Computed values

r2SCAN+rVV10 predicts that a Mo atom (bonded to O and 4 Cl) of intact adsorbed MoOCl4 on Si(100)-(2×1), with one H on each dimer atom (coverage 0.85 per nm²) (remark: partly dissociated, with a bond stretched by over 18%; at best metastable, as a reacted form is lower; a bond of the surface opens) has a Mo–O bond length of 1.90 Å, a Mo-Cl bond length (min) of 2.25 Å, a longest Mo–Cl bond length of 2.74 Å and a perpendicular height above the outermost heavy atom of the adsorbate-free substrate of 3.4 Å.